First-principles data

Task: estimate the r2SCAN meta-GGA result for Ge3 Li7 Zn5 (P-43m, cubic).
Answer: spectral width of the transparent region above the lowest plasmon frequency 0.00 eV, width of the photon-energy interval showing hyperbolic behaviour 0.00 eV, CIE 1976 a,b chroma 32, lightness L* 58, redness (a*) 30 and b* -13

Task: estimate the r2SCAN meta-GGA result for Cu3 Li1 S8 (R-3, rhombohedral).
Answer: spectral width of the transparent region above the lowest plasmon frequency 0.00 eV, width of the photon-energy interval showing hyperbolic behaviour 0.00 eV, CIE 1976 a,b chroma 29, lightness L* 38, redness (a*) 18 and b* -22

Q: What does r2SCAN meta-GGA give for Pt2CuAl4 (R-3m)?
A: The spectral width of the transparent region above the lowest plasmon frequency is 0.00 eV, the width of the photon-energy interval showing hyperbolic behaviour is 0.00 eV, the CIE 1976 a,b chroma is 34, the lightness L* is 77, the redness (a*) is 24 and the b* is 24.

Q: What does r2SCAN+rVV10 give for Ca3 Hf8 Li2 N12 (R-3m, rhombohedral)?
A: The spectral width of the transparent region above the lowest plasmon frequency is 0.82 eV, the width of the photon-energy interval showing hyperbolic behaviour is 0.41 eV, the CIE 1976 a,b chroma is 39, the lightness L* is 49, the redness (a*) is 38 and the b* is 6.